Simulation summary

RaZrO3 [Pm-3m]
functional: PBEsol, quasi-harmonic to first order
average linear thermal expansion coefficient at 300 K (PBEsol): 7.1 ×10⁻⁶ K⁻¹
average linear thermal expansion coefficient from 300 to 1000 K calculated with PBEsol: 8.0 ×10⁻⁶ K⁻¹
average Grüneisen parameter at 300 K (PBEsol): 1.44

Ni2Lu4C4N [Pmm2, no. 25]
functional: r2SCAN+rVV10
hyperbolic bandwidth: 0.00 eV
C* (CIE L*C*h): 9
color coordinate L*: 72
a* value: 1
b* value: 9
lowest of the three principal plasma energies: 2.01 eV